r²SCAN+rVV10 predicts that AgAu₂Te₄ in I4₁/a, #88 has a mean interband ε2 from 800 to 2500 nm of 24.

r2SCAN meta-GGA predicts that Ni₃Pd₃Sn₂ in Pmmm, #47 has a mean interband ε2 from 800 to 2500 nm of 62.